DFT results

formula, space group, method, remark, mixing enthalpy with respect to P4/nmm TiWCu and P4/nmm TiNbCu [meV atom⁻¹]
tetragonal Cu2 Nb1 Ti2 W1, P4mm, DFT (LDA), doubtful: it includes the strain energy of another functional's geometry, 1.004